DFT results

| Formula | Space group | Method | Excess enthalpy over a mechanical mixture of F-43m CdTe and F-43m CdSe [meV per atom] |
|---|---|---|---|
| tetragonal Cd2TeSe | P-4m2 | bond-order (force field) | 8.488 |